Computed values

palladium aluminum antimonide (Pd₈Al₂Sb) (space group C2/m, no. 12), (100) surface plane, thickness t = 13.2 Å by r2SCAN => specific surface energy 1.6 J/m^2
Ru2Co2NiSi10 (space group C2/m), (100) surface, 9.1 Å film by WC (remark: doubtful: it includes the strain energy of another functional's geometry) => specific surface energy 2.1 J/m^2
barium iodide (BaI₄) (space group P-1, no. 2), (100) surface plane, thickness t = 11.5 Å by PET-OMAD-S (machine-learned potential) => specific surface energy 0.1 J/m^2
magnesium cadmium telluride (MgCd₂Te₃) (space group Cmc2₁, no. 36), (110) surface plane, thickness t = 13.5 Å by GAM (remark: doubtful: it includes the strain energy of another functional's geometry) => specific surface energy 0.2 J/m^2